BiO<sub>6</sub>Y<sub>3</sub> (R-3), (10-10)-oriented surface by r2SCAN → surface energy 0.97 J/m²
higher manganese silicide Mn<sub>4</sub>Si<sub>7</sub>, (1 0 4)-oriented surface, spin-restricted by PBEsol (remark: may be polar) → surface energy 2.45 J/m²
NiAs-type MgTe (P63/mmc), (10-11) surface by r²SCAN+rVV10 → surface energy 0.57 J/m²
Er<sub>3</sub>Pd<sub>8</sub>Sb<sub>4</sub> (Fm-3m), (1 1 0)-oriented surface by r2SCAN → surface energy 1.13 J/m²